Calculated properties

With HSE06+D3(BJ), we obtain for a 2D sheet of ClHLu (R-3m, rhombohedral) (thickness of 3 layers) an average DOS within approximately ±0.2 eV of the Fermi level of 0.111 states/eV per atom.

With PET-OMat-S (machine-learned potential), we obtain for Mo substituting for Sn in Cu2HgSnTe4 (I-42m) (1 in 4) a substitution energy E_sub of 1.78 eV.

With DFT (PBEsol), we obtain for an As2BaMg2(100) slab (I4/mmm, tetragonal) (17.2 Å slab) a conduction band minimum below the vacuum level of 3.36 eV.

Calculations on ordered Zr0.5Ti0.5AsTe0.5Se0.5 (Imm2, orthorhombic) with PET-OMAD-S (machine-learned potential) yield a ΔE_mix vs. Imm2 ZrTiAs2Te2 and Imm2 ZrTiAs2Se2 of 30.05 meV atom⁻¹.

Calculations on a CuInSn(11-20) slab (R-3m, rhombohedral) (8.9 Å slab) with vdW-DF-cx (remark: doubtful: it includes the strain energy of another functional's geometry) yield a specific surface energy of 0.82 J/m2.

With PET-OMat-S (machine-learned potential), we obtain for Mo2Mn3Fe (R-3m) a mean atomic volume of 12.3 Å^3/atom.

With DFT (r2SCAN), we obtain for a MgO3V(010) slab (Cmcm, orthorhombic) (5.1 Å slab) a specific surface energy of 0.88 J/m2.

With hybrid DFT (HSE06), we obtain for Sn substituting for As in CsZnAs (C2/m) (1 in 12) (remark: doubtful: a missing or small moment may come from starting with too little spin, or none) a calculated max. energy gap near EF of 1.094 eV, a net spin magnetic moment per cell of 0.000 μB and a maximum spin magnetic moment on a single atom of 0.000 μB.

Calculations on a neutral vacancy on the In sublattice (V_In) (site 4 of 4) in AlAs2In2P (P1, triclinic) (supercell of 24 atoms) with hybrid DFT (HSE06) yield a calculated max. energy gap near EF of 1.248 eV and a calculated highest occupied to lowest unoccupied eigenvalue gap of 0.000 eV.

Calculations on Zr incorporated on the Ti sublattice (Zr_Ti) (14-fold site) in MnRh2Ti3 (P4/mmm, tetragonal) (substitution level 1/12) with DFT (PBEsol) yield an average DOS within approximately ±0.4 eV of the Fermi level of 0.774 states/eV per atom.

Calculations on a GeLaTi(100) slab (P4/nmm, tetragonal) (4.1 Å slab) with DFT (r2SCAN) yield an average DOS within approximately ±0.2 eV of the Fermi level of 0.609 states/eV per atom, a spin polarization P close to the Fermi level of -12.31 % and a maximum spin magnetic moment on a single atom of 0.887 μB.

Calculations on MgNiO3 (R-3, rhombohedral) with DD-RSH-CAM yield a calculated max. energy gap near EF of 3.881 eV and a calculated highest occupied to lowest unoccupied eigenvalue gap of 3.881 eV.

With DFT (PBEsol), we obtain for Cu7Rh3 (C2/m, monoclinic) a bulk modulus of 201 GPa.

Calculations on an Au8Ga2Sb(110) slab (C2/m, monoclinic) (11.2 Å slab) with DFT (PBEsol) (remark: doubtful: the cells may differ in a second way, such as a distortion that only some of them made, so their differences needn't come from the stated change) yield an E_vac − EF of 4.75 eV.

With r2SCAN+D3(BJ), we obtain for ordered GeTe0.25S0.75Se (P1, triclinic) a harmonic average of the effective mass of holes over crystal directions of 0.548 mₑ.

With DFT (r2SCAN), we obtain for a neutral O self-interstitial (O_i) in Ba2La4O2Sb3 (I4/mmm, tetragonal) (supercell of 33 atoms) a maximum host-atom displacement of 0.392 Å.